Simulation summary

We ran r2SCAN on Fe₅PtPdNi₃ (space group No. 38) (remark: doubtful: it includes the strain energy of another functional's geometry) and found that its formation energy per atom is -0.14 eV per atom.

When SrNiH₆ (space group No. 166) is calculated with PBEsol, the formation energy per atom is -0.32 eV per atom.

When the Zn_{Si} defect in Hf₂IrSi₂ (space group No. 12) (1 in 12) is calculated with r2SCAN+SOC, the N(E) within ~0.4 eV of EF is 0.316 states/eV per atom.

We ran HSE06 on the neutral Srᵢ defect in SrZn₃Ga₉ (space group No. 2) (26-atom cell) (remark: doubtful: a label or description may not fit the structure that was computed) and found that its N(E) within ~0.4 eV of EF is 0.276 states/eV per atom.